Calculated properties

Task: estimate the MACE-MPA-0 (machine-learned potential) result for Fe2CoNiB4 [Pm, No. 6].
Answer: volume 7.8 A^3/atom

Task: estimate the LDA result for Ga2TeSe [P6_3mc, No. 186] (+3% biaxial strain in the (0001) plane).
Answer: strain energy 13.08 meV per atom and average in-plane stress (tensile positive) 2.636 GPa

Task: estimate the PET-OMat-S (machine-learned potential) result for AlGa2N3 [Imm2, No. 44].
Answer: softest optical mode frequency at q = 0 (negative if unstable) 173.5 cm⁻¹

Task: estimate the MACE-MPA-0 (machine-learned potential) result for AuAg9In2 [P4/mmm, No. 123].
Answer: volume 18.6 A^3/atom